Computed values

reaction of adsorbed Al(CH₃)₂ with adsorbed MoO₂I₂ to form adsorbed Al(CH₃)₂I and MoO₂I on Mo(111) by harmonic transition-state theory on rev-vdW-DF2 (remark: this method missed its lab check on barriers; a pose with a barely broken bond is lower; the barrier may be far too high, as the path may not begin at the reactant's lowest pose; the path's real top is probably higher; only an estimate, as no saddle converged) => log10(k_rev/s⁻¹) at 300 °C, per site at unit coverages 1.7
Si(111), with one H on each top Si atom, etch step Cl2(g) → Cl (on a further Si) + Cl (on its neighbour Si), with the surface's Si-Si and Si-Si parted, and Si-H formed (the first reaction of Cl2 near the Si-Si back bond of (*Si)3SiH), 1.15 nm² cell by rev-vdW-DF2//r²SCAN+rVV10 (remark: not checked against measurements) => initial-state adsorption energy E_ads (negative values indicate binding) -0.25 eV, ΔE_rxn (separated reactants → product) -1.00 eV
GaAs (space group F4̄3m, No. 216), Ge substituting for As at the As-core Lomer edge dislocation, Burgers vector 1/2⟨110⟩, line along ⟨110⟩, glide plane (001), core structure: 5/7 ring, one defect per 16.0 Å of line by DFT (r2SCAN) (remark: the crystal between the cell's cores is strongly sheared) => distance between Ge and its closest neighboring atom at the core, charge -1 2.38 Å, Löwdin charge on Ge at the dislocation core in charge state -1 -0.06 e, distance r from the core center, most stable site, charge state -1 1.9 Å, excess Voronoi volume, in the undecorated dislocation core, of the lowest-energy site for defect charge -1 4.2 %
CH₃CH₂I* → CH₃CHI* + H* on acac-precovered Ru(0001) (2.5 acac/nm²), 1.59 nm² cell, acac: acetylacetonate by optB88-vdW//rev-vdW-DF2 (remark: the same calculation in rev-vdW-DF2 missed its lab check on clean surfaces' barriers; the barrier may be too high, as the path starts above the reactants' lowest state) => Ea from the adsorbed reactant 1.68 eV, reverse barrier referenced to the products adsorbed separately 0.87 eV, ETS − E(gas-phase reactant) 0.17 eV
N vacancy with added H near the Al₂SiO₅/GaN(0001) interface, d = 0.8 Å into GaN, interface 2: N-polar GaN(0001̄)/Al₂SiO₅ by HISS (remark: one site in one model; includes a wider rearrangement of the stack; its depth differs with its charge; not checked against measurements) => dissociation energy for release of a free H atom, defect charge q = 0 in both initial and final states 3.04 eV, binding energy with respect to free atomic hydrogen for a Fermi level at the GaN conduction-band edge (positive means favourable) 3.04 eV
BN (space group F-43m), C on B's site next to Mg on B's site, in its lowest form at each charge by DD-r²SCAN (remark: not checked against measurements) => relaxation volume in charge state 0 8.4 Å³, minimum dE_f/dε over defect orientations for biaxial tensile strain in the (001) plane, charge state 0 -367 meV/%, largest (most positive or least negative) strain derivative of the formation energy among defect orientations, (001) biaxial tension, q = 0 -325 meV/%, dE_f/dε for uniaxial stress ∥ [110] (ε > 0 in tension, q = 0, min. over orientations) -203 meV/%, highest slope of formation energy vs. tensile strain among defect orientations, uniaxial stress along [110], charge 0 -158 meV/%
tetragonal SrTiO₃ (space group I4/mcm, No. 140), platinum at the titanium position (PtTi), total magnetic moment 0 μB for q = 0 and 1 μB for q = -1 by HISS (remark: depends on the cell's size; may include a distortion of the host itself; this method missed its lab check) => charge-state transition level (0/-1) referenced to the VBM 3.75 eV, charge-state transition level (0/-1) under the CBM 0.31 eV
(101)-oriented alpha-cristobalite SiO₂ with 4.9 Q3 Si-OH surface sites per nm², band of the Si-Cl stretch of Cl bonded to Si (one mode per cell) at the reacting site after the step O-SiMe3* + SiH2Cl2 → O-SiH2Cl* + SiMe3Cl (earlier: SiMe3(NMe2) binds at O-H and loses NMe2 as HNMe2), simulation cell of 1.6 nm² by rev-vdW-DF2 (remark: the product may have lower forms) => average length of the stretching bonds 2.077 Å
CH₃ adsorbate on RuAl(100) (Al termination) precovered with acetylacetonate at 2.5 nm⁻², 1.61 nm² cell, acac: acetylacetonate by RPBE//rev-vdW-DF2 (remark: the same calculation in rev-vdW-DF2 missed its lab check on clean surfaces) => E_ads (negative if bound) -1.87 eV
W (space group Pm3̄n, No. 223), Pdᵢ migration by DFT (r2SCAN) (remark: this method missed its lab check) => highest transition-state energy, with the substitutional dopant as the zero of energy 7.38 eV
Ga₂O₃ in the amorphous phase, Ga atom (neighbours O at 1.88, 1.93, 1.97, 2.02 and 2.24 Å; nearest metal Ga at 2.70 Å; 3.68 Å from the defect) at an O vacancy (charge +2; the missing O was bonded to 3 Ga; nearest metals Ga at 1.7 Å, Ga at 2.0 Å, Ga at 2.8 Å, Ga at 3.3 Å and Ga at 3.3 Å) by DFT (r2SCAN) (remark: not checked against measurements; a learned potential made the glass; includes a lasting rearrangement of the glass; without the cell's charged background, about 0.2 eV higher per unit of positive charge; with the core hole its sign may differ) => Ga 1s BE shift (initial state only) vs. mean Ga BE of the defect-free film 0.79 eV, initial-state contribution to the Ga 1s binding energy shift, referenced to the same atom with no defect present 0.68 eV
aqueous In–P oxidation reaction between H₂O₂ and the InCl₂(H₂O)–PH₂ molecular cluster model of InP, extra explicit H2O: 3, etchant: 1 mol/L, reaction type: multistep oxidation by LC-ωPBE-D3(BJ)/SMD//B3LYP-D4 (remark: this method missed its lab check; includes the metal's uptake of water; the metal may hold too few waters) => Gibbs energy change from the separated reactants to transition state 2 (formation of the In–O bond accompanied by hydrogen transfer) at 25 °C 59.1 kJ/mol
Ga3AlP4 (space group P-43m), Cr on Al's site, an ordered alloy by hybrid DFT (HSE06) (remark: this method missed its lab check) => maximum stable charge state 1 e
Si–O bond hydrolysis of SiH₂(SiH₃)–OH (Si cluster model) in water, associative mechanism, in pure water, 3 extra water molecules treated explicitly by LC-ωPBE-D3(BJ)/SMD//B3LYP-D4 (remark: this method missed its lab check) => Gibbs free energy of activation ΔG‡ at 25 °C for the greatest climb from the reactants or any previously reached minimum 92.8 kJ/mol, log10 of the Eyring rate constant per bond (s⁻¹) in pure water at 25 °C -3.5
K-substituted polar orthorhombic Hf₀.₅Zr₀.₅O₂ with K on 6.25% of cation sites and 4.69% of the O sites vacant to compensate it, stress-free, one Hf₁₅Zr₁₅K₂O₆₁ SQS, monodomain, 1 = long axis, 3 = polarization direction with fluorite as the nonpolar reference by DFT (LDA) (remark: not checked against measurements; a more distorted form of the stress-free polar phase is lower) => elastic stiffness constant C11 368 GPa, elastic stiffness constant C22 325 GPa, elastic stiffness constant C33 328 GPa, elastic stiffness constant C23 114 GPa, elastic stiffness constant C13 122 GPa, elastic stiffness constant C12 147 GPa
carbon dangling bond (three silicon neighbors) with added oxygen near the interface between SiO₂ and the polar faces of 4H-SiC, interface 2 (SiO₂ on the carbon face, (0001̄), of 4H-SiC), 1.0 Å into the 4H-SiC by hybrid DFT (HSE06) (remark: one site in one model; a lower structure may be missing; this method missed its lab check) => (+1/0) charge transition level above the VBM of 4H-SiC 0.60 eV
SiH₂Cl₂(ads) → SiH₂Cl(ads) + Cl(ads) on tetragonal WSi₂(112) (Si termination, Cl precoverage 8.0 nm⁻²), A = 1.24 nm² by harmonic transition-state theory on r²SCAN+rVV10//rev-vdW-DF2 (remark: the same calculation in rev-vdW-DF2 missed its lab check on clean surfaces' barriers; the layer has a lower arrangement that the search missed; the barrier may be too high, as the path starts above the reactants' lowest state; the surface itself rearranges; counts from the reactant's rearranged layer; the top may be too high, as its layer is in a higher form than the reactant's; may include a further rebuilding of the surface) => log10 of the reactive sticking probability at 300 °C, assuming no blocking by the layer -22.0
gaseous TaF4(NiPr2), name: (diisopropylamido)tetrafluorotantalum by binary-encounter-Bethe (BEB) theory on G0W0 levels//ωB97X-D3(BJ) (remark: not checked against measurements) => total ionisation cross section σ_ion for 70 eV electrons 26.5 Å², total ionisation cross section σ_ion for 100 eV electrons 26.8 Å², total ionisation cross section σ_ion for 200 eV electrons 22.5 Å², total ionisation cross section σ_ion for 500 eV electrons 13.9 Å², total ionisation cross section σ_ion for 1000 eV electrons 8.57 Å²
C (space group Fd3̄m, No. 227), pair made of a lattice vacancy and selenium on a lattice site (VC–SeC), ground-state configuration along the migration path by DD-r²SCAN (remark: depends on the cell's size; a rival form or path lies close; the same calculation in r2SCAN missed its lab check) => relaxation volume in charge state 0 4.8 Å³
InP (F-43m) with 6.25% of the In atoms replaced by B (1.2×10²¹ cm⁻³), non-SOC calculation, ordered array of charge-neutral dopants, undoped r2SCAN+rVV10 cell parameters by LAK on r²SCAN geometries (remark: not checked against measurements) => electron–dopant scattering potential (rms matrix element × cell volume) for states 1.07 Å⁻¹ apart and 0.81 eV from the band edge 63 eV Å³
hydroxylated α-Al₂O₃(0001) surface with 15.3 bridging OH groups per nm², band of the O-H stretch of hydrogen-bonded OH bonded to three Al (one mode per cell) at the reacting site after the step O-SiMe3* + Al2Me6 → O-Al2Me5* + SiMe4 (earlier: SiMe3(NMe2) binds at O-H and loses NMe2 as HNMe2), simulation cell of 1.4 nm² by r²SCAN+rVV10 (remark: the product may have lower forms) => average length of the stretching bonds 0.995 Å, k∥ (Cartesian, interatomic, along the bond) 35.3 eV/Å², H···O H-bond distance 1.80 Å
amorphous oxide with a metal composition of In:Ga:Zn = 1:1:4, O atom (bonded to 1 In and 3 Zn; 3.39 Å from the defect) at an O vacancy with one H 3.4 Å away (charge -1; as H on metal; the missing O was bonded to 1 Ga and 2 Zn; the metals nearest to the vacant site are Zn at 1.6 Å, Zn at 1.7 Å, Zn at 2.1 Å, Zn at 2.2 Å and Zn at 3.3 Å) by DFT (r2SCAN) (remark: such values missed their lab check; a learned potential made the glass; it may ionize in a larger cell; metals trap two of the electrons, and in HSE06 such forms are almost never as stable as charge +1; includes a lasting rearrangement of the glass) => ¹⁷O QCC (C_Q) -3.17 MHz, ηQ 0.77
InGaZnO₄ in the amorphous phase, O atom (bonded to 1 In, 1 Ga and 1 Zn; 3.06 Å from the defect) (the higher in coupling of 2 such) at an O vacancy holding one H (charge -1; as H on metal; the missing O was bonded to 2 In and 2 Zn; nearest metals Zn at 1.8 Å, Zn at 2.0 Å, In at 2.1 Å, In at 2.6 Å and Zn at 3.8 Å) by HSE06 on r²SCAN geometries (remark: such values missed their lab check; a learned potential made the glass; it may ionize in a larger cell; metals trap two of the electrons, and in HSE06 such forms are almost never as stable as charge +1) => ¹⁷O QCC (C_Q) 5.35 MHz
Au (space group Fm-3m), neutral Au vacancy by optB86b-vdW on r²SCAN geometries (remark: not checked against measurements) => formation energy E_f 0.61 eV
HfZrO4 (space group Pc), Sr on Hf's site next to Ti on Hf's site, polar orthorhombic phase, Hf and Zr in alternate (001) planes, charge -1, spin 1/2, about C1 symmetry, nucleus: Hf with 7 O at 2.04 to 2.27 Å, 3.14 Å from the atom with the most spin by DD-PBE0 on HSE06 geometries (remark: this charge is never the stable one; the isotropic part lacks core polarization) => isotropic hyperfine coupling constant of ¹⁷⁷Hf -5.50 MHz, ¹⁷⁷Hf anisotropic hyperfine parameter b (A∥ = a + 2b) -0.23 MHz
substitutional Co (Si site) at the (011) twin boundary of NiSi in the MnP structure, with 1.51 solute atoms per square nanometre by DFT (LDA) (remark: the solute's site lies off the boundary plane) => Co solute magnetic moment 1.47 Bohr magnetons
the reaction C6H6* → cyclo[CCHCHCHCHCH]* + H* on Ir(100) by harmonic transition-state theory on RPBE//rev-vdW-DF2 => log10 of the forward rate coefficient in s⁻¹ at 200 °C -0.8, log10 of the forward rate coefficient in s⁻¹ at 300 °C 1.6, log10 of the forward rate coefficient in s⁻¹ at 400 °C 3.3, log10(k_rev/s⁻¹) at 300 °C, per site at unit coverages 6.8, log₁₀ of the surface reaction probability per collision from the gas phase at 300 °C -3.5
a rearranged form of bare β-Si3N4(0001), after adsorbing 9.3 Cl per nm², 1.50 nm² cell by r²SCAN+rVV10 (remark: a rebuilt layer, which a real surface needn't reach) => mean Bader charge of added Cl bonded to 1 Si -0.77 e, mean length of the Cl-Si bonds formed by added Cl with Si coordination number 1 2.029 Å
ZrB2 (space group P6/mmm), interstitial Cl, under 1 bar of Cl2, if no compound forms by r²SCAN+rVV10 on rescaled r²SCAN geometries (remark: not checked against measurements) => log10 of the equilibrium concentration of dissolved Cl in atoms per host atom at 100 °C -152.9, log10 of the equilibrium concentration of dissolved Cl in atoms per host atom at 400 °C -87.0, log10 of the equilibrium concentration of dissolved Cl in atoms per host atom at 800 °C -56.4
the gas-phase dissociative electron attachment e⁻ + Ti(OMe)3(OSiMe3) → Ti(OMe)2(OSiMe3)⁻ + OCH3 by r²SCAN-D4//ωB97X-D3(BJ) (remark: not checked against measurements) => 0 K thermochemical threshold energy 4.00 eV
gaseous GaH2(OiPr), name: dihydrido(isopropoxo)gallium by binary-encounter-Bethe (BEB) theory on G0W0 levels//ωB97X-D3(BJ) (remark: not checked against measurements) => total ionisation cross section σ_ion for 12 eV electrons 0.340 Å², total ionisation cross section σ_ion for 15 eV electrons 1.70 Å², total ionisation cross section σ_ion for 20 eV electrons 4.91 Å², total ionisation cross section σ_ion for 30 eV electrons 9.51 Å², total ionisation cross section σ_ion for 50 eV electrons 13.4 Å², total ionisation cross section σ_ion for 70 eV electrons 14.3 Å²
TaN (space group P-62m), Zr on Ta's site, the lowest of the inequivalent sites by PBEsol on r²SCAN geometries (remark: not checked against measurements; may not be converged with the cell's size) => Zr impurity formation energy, referenced to bulk Zr and bulk Ta -1.37 eV